With r2SCAN, we obtain for an O atom (bonded to 2 Ga and 1 Zn; 3.38 Å from the defect) at interstitial H (charge -1; as H on metal; nearest metals Zn at 1.7 Å, Zn at 1.7 Å, Zn at 2.8 Å, Zn at 3.1 Å and Ga at 3.2 Å) in amorphous Ga-Zn oxide (Ga:Zn = 1:1) (remark: not checked against measurements; a learned potential made the glass; usually not the lowest form at this charge; without the cell's charged background, about 0.2 eV higher per unit of positive charge; with the core hole its sign may differ) an initial-state O 1s binding-energy shift (relative to its element's mean in the defect-free film) of 0.01 eV and an initial-state O 1s binding-energy shift (relative to the same atom without the defect) of -0.02 eV.
Calculations on a F_i-F_O pair in monoclinic zirconia [P21/c, no. 14] (charge -1, spin 1/2, on the O site with 3 Zr at a mean 2.09 Å, about C1 symmetry, nucleus: F with 3 Zr at 2.24 to 2.52 Å, 1 F at 2.27 Å and 4 O at 2.36 to 2.54 Å, part of the defect, 2.52 Å from the atom with the most spin) with PBEsol on HSE06 geometries yield a net spin on the atom (in its Voronoi cell) of 0.015 electrons.
With RPBE//rev-vdW-DF2, we obtain for the surface reaction HCHO* → HCO* + H* over Ru(0001) at a Me-amd coverage of 3.1 per nm² (1.59 nm² cell, Me-amd: N,N'-dimethylacetamidinate) (remark: the clean surface's cell may differ in width) an energy of the transition state less that on the clean surface, both relative to the gas of 0.51 eV.
Calculations on Ni segregated at the Σ7 (321)[-111] symmetric tilt grain boundary in fcc Cu (areal solute density 1/0.96 nm⁻²) with PBEsol (remark: only its sign in r2SCAN was checked against measurements) yield a Rice-Wang change in the work of separation per solute atom (negative if embrittling) (solute at its most stable site on either fracture surface) of 0.00 eV.
With r²SCAN on HSE06 geometries, we obtain for a H_i-Ti_Mg pair in magnesium oxide [Fm-3m, no. 225] (charge 0, spin 1/2, about Cs symmetry, nucleus: O with 5 Mg at 2.11 to 2.14 Å and 1 Ti at 2.15 Å, 2.15 Å from the atom with the most spin, mean of 2 alike) a quadrupole coupling eQVzz/h of ¹⁷O of -0.62 MHz and a net spin on the atom (in its Voronoi cell) of 0.011 electrons.
Calculations on a Zn atom (bonded to 4 O; 2.80 Å from the defect) at an O vacancy holding two H (charge +2; as one H on metal and a hydroxyl; the missing O was bonded to 2 In and 1 Ga; nearest metals Ga at 1.7 Å, In at 2.3 Å, In at 2.9 Å, In at 3.3 Å and Zn at 3.4 Å) in amorphous In-Ga-Zn oxide (In:Ga:Zn = 3:1:1) with r2SCAN (remark: not checked against measurements; a learned potential made the glass; includes a lasting rearrangement of the glass; without the cell's charged background, about 0.2 eV higher per unit of positive charge; with the core hole its sign may differ) yield an initial-state Zn 1s binding-energy shift (relative to its element's mean in the defect-free film) of -0.12 eV and an initial-state Zn 1s binding-energy shift (relative to the same atom without the defect) of 0.37 eV.
With HSE06 on r²SCAN geometries, we obtain for an In atom (bonded to 5 O at 2.02 to 2.36 Å) in amorphous indium gallium zinc oxide with an atomic ratio of In:Ga:Zn = 10:1:1 (defect-free, melt-quenched sample 7) (remark: such values missed their lab check, which had only other elements; a learned potential made the glass) a quadrupole coupling C_Q of ¹¹⁵In of 326 MHz.
With RPBE//rev-vdW-DF2, we obtain for the elementary step cyclo[C(CH3)CH2CH2CH2CH]* → cyclo[C(CH3)CH2CH2CHCH]* + H* on the Ir(100) surface an activation barrier from the adsorbed reactant of 0.48 eV and an energy of the transition state relative to the gas-phase reactant of 0.27 eV.
Calculations on the reaction Ga-O + HCl → Ga-Cl + H-O of one molecule with one Ga-O bond in InGaZnO4 (amorphous) (single typical site, bond length 1.84 Å, target Ga coordination: 4 O, leaving O coordination: 2 Ga and 1 Zn, angles to the bond at O: 115°, 122°) with r²SCAN+rVV10 (remark: a learned potential made the glass; other bonds change too; the molecule falls apart with no barrier; the attacked bond doesn't fully break; includes a lasting rearrangement of the glass) yield a zero-point correction to the reaction energy (from the free gas and the empty glass) of 0.17 eV.
With r2SCAN, we obtain for an O atom (bonded to 1 In and 2 Ga; 2.77 Å from the defect) at an O vacancy holding one H (charge -1; as H on metal; the missing O was bonded to 1 In and 2 Ga; nearest metals Ga at 2.0 Å, Ga at 2.2 Å, In at 2.3 Å, In at 2.8 Å and In at 3.5 Å) in amorphous In-Ga mixed oxide with a molar In-to-Ga ratio of 1:1 (remark: such values missed their lab check; a learned potential made the glass; metals trap two of the electrons, and in HSE06 such forms are almost never as stable as charge +1; includes a lasting rearrangement of the glass) a quadrupole coupling C_Q of ¹⁷O of -5.21 MHz and a field-gradient asymmetry η of 0.89.
Calculations on the point defect Ni_Ti in anatase (titanium dioxide) (charge -1, spin 1/2, about D2d symmetry, nucleus: Ti with 6 O at 1.93 to 2.03 Å, 2.99 Å from the atom with the most spin, mean of 4 alike) with DD-PBE0 on HSE06 geometries yield a net spin on the atom (in its Voronoi cell) of 0.002 electrons.
With r²SCAN+rVV10, we obtain for the ligand transfer F* + HBr → Br* + HF, which hands Br to a top La atom (originally bonded to 9 F) on LaF3(0001) (1.33 nm² cell) a Bader charge of the reacting La atom at the transition state of 2.40 e, a Bader charge of the reacting F atom at the transition state of -0.77 e, a Bader charge of the reacting H atom at the transition state of 0.61 e and a Bader charge of the reacting Br atom at the transition state of -0.64 e.
Calculations on tantalum trialuminide [I4/mmm, no. 139] (TiAl3-type (D022) structure, pulled in tension along [001] under a constant hydrostatic pressure of 4 GPa, other stresses allowed to relax, with stress and strain zeroed at the pressurized state) with r2SCAN (remark: past the first instability in r2SCAN) yield a strain enthalpy (at 32.5% tensile strain) of 837.3 meV/atom.
Calculations on the recoil ejection of S from the surface of S-substituted monoclinic HfO2(-111) (0.8 S/nm² on O sites, starting from the bare surface) (outermost S atom with 3 S-Hf bonds to the surface, recoil along the outward surface normal, 1.31 nm² cell, 0 K) with r2SCAN yield a mean length of its S-Hf bonds to the surface (before the kick) of 2.62 Å, a Bader charge of the kicked S (before the kick) of -1.20 e and a mean Bader charge of the Hf bonded to it (before the kick) of 2.54 e.
With harmonic transition-state theory on RPBE//rev-vdW-DF2, we obtain for the C54-TiSi2(111) surface step Si2Cl6(a) → SiCl2SiCl3(a) + Cl(a) (Si-terminated, 1.7 C6H6/nm² preadsorbed) (cell cross-section 1.82 nm^2) (remark: may be too fast, as any rise to the separated fragments isn't counted; the reactant is unbound in this method, so this means little) a log10 of the forward rate constant in s⁻¹ (200 °C) of 3.9, a log10 of the forward rate constant in s⁻¹ (300 °C) of 5.3 and a log10 of the forward rate constant in s⁻¹ (400 °C) of 6.4.
With r²SCAN on HSE06 geometries, we obtain for the point defect Ni_Ti in antiferrodistortive strontium titanate (charge -1, spin 1/2, about C1 symmetry, nucleus: O with 1 Ni at 1.92 Å, 1 Ti at 1.92 Å and 4 Sr at 2.66 to 2.79 Å, 1.92 Å from the atom with the most spin) (remark: some of the distortion may be the host's own) a quadrupole coupling eQVzz/h of ¹⁷O of -5.06 MHz and a net spin on the atom (in its Voronoi cell) of -0.018 electrons.
With r²SCAN+rVV10, we obtain for the reaction TiCl4 → TiCl3* + Cl* (dissociative adsorption) on Mo(110), with half a layer of O in threefold hollows (2×1) (1.12 nm² cell) (remark: this method missed its lab check on barriers; a higher saddle may lie on the way; the saddle covers only a later part of the step; the saddle covers only part of the step) a reverse barrier of 0.44 eV.
Calculations on the point defect Rh_Pb in galena (lead sulfide) [Fm-3m, no. 225] with r²SCAN+rVV10 (remark: the spin is unsure) yield a unpaired electrons (charge +1) of 0.0, a unpaired electrons (charge 0) of 1, a unpaired electrons (charge -2) of 1, a unpaired electrons (charge -3) of 0.0, a local moment on the Rh atom (charge 0, in its PAW sphere) of 0.76 μB and a local moment on the Rh atom (charge -2, in its PAW sphere) of 0.70 μB.
With r2SCAN, we obtain for GaAlAs2 (P-4m2) with S on 3.12% of the As sites (6.8×10²⁰ cm⁻³) (ordered alloy, periodic array of neutral dopants, at the undoped r2SCAN lattice, no spin-orbit coupling) (remark: not checked against measurements) a shift of the valence band edge on doping (aligned at the host's cores) of -0.073 eV, a spectral weight kept by the valence band edge of 97 %, a share of the valence band edge on S of 1.1 %, a shift of the conduction band edge on doping (aligned at the host's cores) of -0.080 eV, a spectral weight kept by the conduction band edge of 96 % and a share of the conduction band edge on S of 2.1 %.
Calculations on gaseous Ti(vinyl)(NMe2)3 (name: tris(dimethylamido)(vinyl)titanium) with binary-encounter-Bethe (BEB) theory on Hartree-Fock orbitals with an ωB97M-V threshold (remark: not checked against measurements) yield a total electron-impact ionization cross section at 50 eV of 29.6 Å², a total electron-impact ionization cross section at 70 eV of 31.5 Å², a total electron-impact ionization cross section at 100 eV of 30.9 Å², a total electron-impact ionization cross section at 200 eV of 24.7 Å², a total electron-impact ionization cross section at 500 eV of 14.5 Å² and a total electron-impact ionization cross section at 1000 eV of 8.83 Å².
Calculations on a wurtzite Al0.75Y0.25N(0001) film sandwiched between Zr-terminated ZrN(111) electrodes under short-circuit conditions (8 cation layers, ordered alloy whose minority cations form zigzag chains, rocksalt ZrN pseudomorphic to the film, single ferroelectric domain, abrupt junctions) with r²SCAN+rVV10 (remark: not checked against measurements) yield a lower principal strain of the electrode to fit the film (positive if tensile) of -0.6 % and a higher principal strain of the electrode to fit the film (positive if tensile) of 3.3 %.
With HSE06, we obtain for N on O's site near the interface of amorphous Al2O3 on amorphous InGaZnO4 (2.6 Å into the amorphous Al2O3 from interface 2, at a site bonded to 2 Al) (remark: one site in one model; its depth differs with its charge; this method missed its lab check) a transition level above valence band of amorphous InGaZnO4 (+1/0) of 1.95 eV, a transition level below conduction band of amorphous InGaZnO4 (+1/0) of 0.67 eV, a transition level above valence band of amorphous Al2O3 (+1/0) of 1.73 eV and a transition level below conduction band of amorphous Al2O3 (+1/0) of 3.71 eV.
Calculations on interstitial hydrogen near the interface between SiO2 and Si(001) (depth of 0.6 Å in amorphous SiO2 from interface 1, 2 Si neighbor(s) in charge state +1, 1 Si neighbor(s) in charge state -1) with HSE06 (remark: one site in one model; a metastable level; its rebonding leaves an atom further out short of a bond; its depth differs with its charge; this method missed its lab check) yield a transition level above valence band of Si (+1/0) of 0.92 eV, a transition level below conduction band of Si (+1/0) of 0.20 eV, a transition level above valence band of amorphous SiO2 (+1/0) of 4.53 eV and a transition level below conduction band of amorphous SiO2 (+1/0) of 2.94 eV.
With HSE06 (partly with r²SCAN force constants) + T-matrix and Boltzmann transport, we obtain for the point defect P_Se in sphalerite zinc selenide (charge state -1, free-carrier scattering neglected, defect concentration 1 × 10²⁰ cm⁻³) (remark: the same calculation in r2SCAN missed its lab check on dopants that give free carriers; the defect's scattering is probably a little low) a mean phonon-defect scattering rate (0.5 THz) of 0.011 ns⁻¹, a mean phonon-defect scattering rate (1 THz) of 0.24 ns⁻¹, a mean phonon-defect scattering rate (1.5 THz) of 1.8 ns⁻¹, a mean phonon-defect scattering rate (2 THz) of 16 ns⁻¹ and a mean phonon-defect scattering rate (3 THz) of 49 ns⁻¹.